Simulation summary

Compound  Space group  Theory  Absorption of a small sphere in water (400 to 700 nm) [μm²/μm³]  Absorption of a small sphere in water (700 to 1350 nm) [μm²/μm³]
lanthanum platinum tin antimonide (La$_{2}$Pt$_{4}$SnSb$_{3}$)  P$\bar{4}$m2  DFT (r2SCAN)  17  7.3